Calculated properties

LAK on r2SCAN geometries run on Ge-substituted GaP (F-43m, Ga-site dopant fraction 6.25%, dopant concentration 1.5×10²¹ cm⁻³), neutral dopants in a periodic supercell, undoped r2SCAN lattice parameters, without SOC (remark: not checked against measurements; its carriers are neither clearly free nor bound) finished: calculated centre of gravity of the majority-spin impurity band in the band gap above the top of the valence band = 2.19 eV, calculated minimum energy E_min of the impurity-derived majority-spin gap states (vs. VBM) = 1.74 eV, calculated top of the spin-up (majority) in-gap impurity band, referenced to the valence band top = 2.34 eV, occupied fraction of the impurity-derived majority-spin gap states = 80 %, percentage germanium character of the dopant-induced in-gap band in the majority spin channel = 25 %, proportion of the impurity-induced majority-spin gap states on the germanium atom's nearest neighbours = 37 %
LAK on r2SCAN geometries run on heavily vanadium-doped 3C-SiC (F-43m, doping concentration 1.5×10²¹ cm⁻³, 3.12% Si-site substitution), ordered doping, neutral -42m-symmetry centers, lattice parameters constrained to undoped r2SCAN values, excluding spin-orbit coupling (remark: not checked against measurements; another form is close in energy, and other methods may prefer it) finished: calculated centre of gravity of the majority-spin impurity band in the band gap above the top of the valence band = 1.27 eV, calculated minimum energy E_min of the impurity-derived majority-spin gap states (vs. VBM) = 1.19 eV, calculated top of the spin-up (majority) in-gap impurity band, referenced to the valence band top = 1.34 eV, occupied fraction of the impurity-derived majority-spin gap states = 100 %, percentage vanadium character of the dopant-induced in-gap band in the majority spin channel = 82 %, proportion of the impurity-induced majority-spin gap states on the vanadium atom's nearest neighbours = 4 %
DFT (r2SCAN) run on rutile GeO2 (P42/mnm) with Nb on 6.25% of the Ge sites (2.2×10²¹ cm⁻³), periodic array of neutral dopants, at the undoped r2SCAN lattice, no spin-orbit coupling (remark: not checked against measurements) finished: calculated centre of gravity of the majority-spin impurity band in the band gap above the top of the valence band = 2.47 eV, calculated minimum energy E_min of the impurity-derived majority-spin gap states (vs. VBM) = 2.35 eV, calculated top of the spin-up (majority) in-gap impurity band, referenced to the valence band top = 2.55 eV, occupied fraction of the impurity-derived majority-spin gap states = 100 %, percentage niobium character of the dopant-induced in-gap band in the majority spin channel = 79 %, proportion of the impurity-induced majority-spin gap states on the niobium atom's nearest neighbours = 4 %
r2SCAN on r2SCAN+rVV10 geometries run on hexagonal 2H-WS2 (P63/mmc) with S sites 1% occupied by Cl (3.7×10²⁰ dopants/cm³), bulk, supercell with neutral dopants, fixed undoped r2SCAN+rVV10 lattice, Wyckoff site symmetry m, spin-orbit coupling omitted (remark: not checked against measurements; another form is close in energy, and other methods may prefer it) finished: calculated centre of gravity of the majority-spin impurity band in the band gap above the top of the valence band = 0.76 eV, calculated minimum energy E_min of the impurity-derived majority-spin gap states (vs. VBM) = 0.72 eV, calculated top of the spin-up (majority) in-gap impurity band, referenced to the valence band top = 0.78 eV, occupied fraction of the impurity-derived majority-spin gap states = 100 %, percentage chlorine character of the dopant-induced in-gap band in the majority spin channel = 11 %, proportion of the impurity-induced majority-spin gap states on the chlorine atom's nearest neighbours = 58 %
TASK on r2SCAN+rVV10 geometries run on 2H-WS2 (P63/mmc) with F on 6.25% of the S sites (2.3×10²¹ cm⁻³), bulk layered crystal, periodic array of neutral dopants, at the undoped r2SCAN+rVV10 lattice, site symmetry m, no spin-orbit coupling (remark: not checked against measurements; another form is close in energy, and other methods may prefer it) finished: calculated centre of gravity of the majority-spin impurity band in the band gap above the top of the valence band = 0.24 eV, calculated minimum energy E_min of the impurity-derived majority-spin gap states (vs. VBM) = 0.08 eV, calculated top of the spin-up (majority) in-gap impurity band, referenced to the valence band top = 0.36 eV, occupied fraction of the impurity-derived majority-spin gap states = 100 %, percentage fluorine character of the dopant-induced in-gap band in the majority spin channel = 7 %, proportion of the impurity-induced majority-spin gap states on the fluorine atom's nearest neighbours = 74 %
HSE06 on r2SCAN geometries run on α-Ga2O3 (R-3c) doped with Mo on 3.12% of the Ga sites (1.3×10²¹ cm⁻³), neutral dopants in a periodic supercell, undoped r2SCAN lattice parameters, without SOC (remark: not checked against measurements) finished: calculated centre of gravity of the majority-spin impurity band in the band gap above the top of the valence band = 2.76 eV, calculated minimum energy E_min of the impurity-derived majority-spin gap states (vs. VBM) = 2.70 eV, calculated top of the spin-up (majority) in-gap impurity band, referenced to the valence band top = 2.85 eV, occupied fraction of the impurity-derived majority-spin gap states = 100 %, percentage molybdenum character of the dopant-induced in-gap band in the majority spin channel = 78 %, proportion of the impurity-induced majority-spin gap states on the molybdenum atom's nearest neighbours = 14 %
DFT (r2SCAN) run on silicon (space group Fd-3m) substitutionally doped with cadmium to 3.9×10²⁰ atoms/cm³ (0.781 atomic percent), neutral dopants in a periodic supercell, undoped r2SCAN lattice parameters, without SOC (remark: not checked against measurements; its carriers are neither clearly free nor bound; the valence band edge is ill-defined) finished: calculated centre of gravity of the majority-spin impurity band in the band gap above the top of the valence band = 0.10 eV, calculated minimum energy E_min of the impurity-derived majority-spin gap states (vs. VBM) = 0.04 eV, calculated top of the spin-up (majority) in-gap impurity band, referenced to the valence band top = 0.24 eV, occupied fraction of the impurity-derived majority-spin gap states = 89 %, percentage cadmium character of the dopant-induced in-gap band in the majority spin channel = 13 %, proportion of the impurity-induced majority-spin gap states on the cadmium atom's nearest neighbours = 23 %
TASK on r2SCAN geometries run on Ia-3 In2O3 with 4.8×10²⁰ Mo atoms/cm³ occupying 1.56% of the In positions, periodically repeated neutral dopants, site with 6 O neighbors and point symmetry -3, r2SCAN lattice constants of the pristine host, no SOC (remark: not checked against measurements; another form is close in energy, and other methods may prefer it; dopant states pin the Fermi level, so the carrier count is an estimate) finished: calculated centre of gravity of the majority-spin impurity band in the band gap above the top of the valence band = 2.63 eV, calculated minimum energy E_min of the impurity-derived majority-spin gap states (vs. VBM) = 2.59 eV, calculated top of the spin-up (majority) in-gap impurity band, referenced to the valence band top = 2.63 eV, occupied fraction of the impurity-derived majority-spin gap states = 100 %, percentage molybdenum character of the dopant-induced in-gap band in the majority spin channel = 77 %, proportion of the impurity-induced majority-spin gap states on the molybdenum atom's nearest neighbours = 11 %
TASK on r2SCAN geometries run on cubic ZnS (F-43m) doped with In on 1.56% of the Zn sites (4.0×10²⁰ cm⁻³), neutral dopants in a periodic supercell, undoped r2SCAN lattice parameters, without SOC (remark: not checked against measurements) finished: calculated centre of gravity of the majority-spin impurity band in the band gap above the top of the valence band = 2.85 eV, calculated minimum energy E_min of the impurity-derived majority-spin gap states (vs. VBM) = 2.73 eV, calculated top of the spin-up (majority) in-gap impurity band, referenced to the valence band top = 2.87 eV, occupied fraction of the impurity-derived majority-spin gap states = 100 %, percentage indium character of the dopant-induced in-gap band in the majority spin channel = 37 %, proportion of the impurity-induced majority-spin gap states on the indium atom's nearest neighbours = 53 %
DFT (r2SCAN) run on MgZnO2 (Pmc21) with Mo on 3.12% of the Zn sites (6.6×10²⁰ cm⁻³), ordered alloy, periodic array of neutral dopants, at the undoped r2SCAN lattice, site symmetry 1, no spin-orbit coupling (remark: not checked against measurements; another form is close in energy, and other methods may prefer it) finished: calculated centre of gravity of the majority-spin impurity band in the band gap above the top of the valence band = 1.67 eV, calculated minimum energy E_min of the impurity-derived majority-spin gap states (vs. VBM) = 1.56 eV, calculated top of the spin-up (majority) in-gap impurity band, referenced to the valence band top = 1.77 eV, occupied fraction of the impurity-derived majority-spin gap states = 100 %, percentage molybdenum character of the dopant-induced in-gap band in the majority spin channel = 77 %, proportion of the impurity-induced majority-spin gap states on the molybdenum atom's nearest neighbours = 16 %
LAK on r2SCAN geometries run on GaAs (F-43m) with Pb on 1.56% of the Ga sites (3.4×10²⁰ cm⁻³), periodic array of neutral dopants, at the undoped r2SCAN lattice, no spin-orbit coupling (remark: not checked against measurements; its carriers are neither clearly free nor bound) finished: calculated centre of gravity of the majority-spin impurity band in the band gap above the top of the valence band = 1.26 eV, calculated minimum energy E_min of the impurity-derived majority-spin gap states (vs. VBM) = 0.90 eV, calculated top of the spin-up (majority) in-gap impurity band, referenced to the valence band top = 1.35 eV, occupied fraction of the impurity-derived majority-spin gap states = 94 %, percentage lead character of the dopant-induced in-gap band in the majority spin channel = 27 %, proportion of the impurity-induced majority-spin gap states on the lead atom's nearest neighbours = 46 %
TASK on r2SCAN geometries run on C2/m β-Ga2O3 with 1.67% Ti substitution on the Ga sublattice (6.3×10²⁰ dopants/cm³), periodic supercell, dopant charge state q = 0, site next to 6 O, undoped r2SCAN cell parameters, SOC not included (remark: not checked against measurements) finished: calculated centre of gravity of the majority-spin impurity band in the band gap above the top of the valence band = 3.95 eV, calculated minimum energy E_min of the impurity-derived majority-spin gap states (vs. VBM) = 3.95 eV, calculated top of the spin-up (majority) in-gap impurity band, referenced to the valence band top = 3.95 eV, occupied fraction of the impurity-derived majority-spin gap states = 98 %, percentage titanium character of the dopant-induced in-gap band in the majority spin channel = 89 %, proportion of the impurity-induced majority-spin gap states on the titanium atom's nearest neighbours = 5 %
DFT (r2SCAN) run on niobium-doped GeO2 in the rutile (P42/mnm) structure (Nb on 4.17% of Ge sites, 1.5×10²¹ Nb atoms per cm³), neutral dopants in a periodic supercell, undoped r2SCAN lattice parameters, without SOC (remark: not checked against measurements) finished: calculated centre of gravity of the majority-spin impurity band in the band gap above the top of the valence band = 2.41 eV, calculated minimum energy E_min of the impurity-derived majority-spin gap states (vs. VBM) = 2.39 eV, calculated top of the spin-up (majority) in-gap impurity band, referenced to the valence band top = 2.42 eV, occupied fraction of the impurity-derived majority-spin gap states = 100 %, percentage niobium character of the dopant-induced in-gap band in the majority spin channel = 79 %, proportion of the impurity-induced majority-spin gap states on the niobium atom's nearest neighbours = 4 %